Calculated properties

Task: estimate the a mean-field microkinetic model on optB88-vdW//rev-vdW-DF2 (worse than guessing on published processes) result for the Pt(CH2CHCH2)2–purge–SiH2I2–purge sequence for thermal ALD of PtSi on the Si-terminated PtSi(011) substrate (lattice constants b < a < c) (doses: 10 Pa for 2 s then 100 Pa for 10 s, with 5 s purges) (remark: this model missed its lab check; growth from the precursor alone may be false; the model has no sink for the precursor's carbon, so any that stays limits growth; some by-products' volatility is assumed; no growth of PtSi, with solid C favoured; that may be false, as this functional puts deposition too far uphill).
Answer: net Pt growth per cycle (100 °C) 0.00 atoms/nm², net Si growth per cycle (100 °C) 0.00 atoms/nm², net Pt growth per cycle (300 °C) 0.032 atoms/nm² and net Si growth per cycle (300 °C) 0.032 atoms/nm²